First-principles data

According to HSE06, a S_O-W_Hf pair in monoclinic hafnium oxide (P2₁/c) (charge +1, spin 1/2, on the O site with 4 Hf at a mean 2.20 Å, about C1 symmetry, nucleus: Hf with 7 O at 2.03 to 2.24 Å, 3.23 Å from the atom with the most spin) (remark: hardly checked against measurements for such a metal; the isotropic part lacks core polarization) has a ¹⁷⁷Hf HFC principal value A_ii (lowest in magnitude) of 9.12 MHz, a ¹⁷⁷Hf A-tensor eigenvalue of intermediate magnitude of 9.56 MHz and a ¹⁷⁷Hf A-tensor eigenvalue of largest magnitude of 10.9 MHz.

At the HSE06 level, a F_O-Mg_Hf pair in ordered Hf₀.₅Zr₀.₅O₂ (Pc) (polar orthorhombic phase, Hf and Zr in alternate (001) planes, charge 0, spin 1/2, on the O site with 1 Hf and 2 Zr at a mean 2.11 Å, about C1 symmetry, nucleus: Hf with 7 O at 2.02 to 2.26 Å, 2.26 Å from the atom with the most spin) (remark: this charge is never the stable one; the isotropic part lacks core polarization) shows a ¹⁷⁷Hf HFC principal value A_ii (lowest in magnitude) of -13.8 MHz, a ¹⁷⁷Hf A-tensor eigenvalue of intermediate magnitude of -14.8 MHz and a ¹⁷⁷Hf A-tensor eigenvalue of largest magnitude of -16.1 MHz.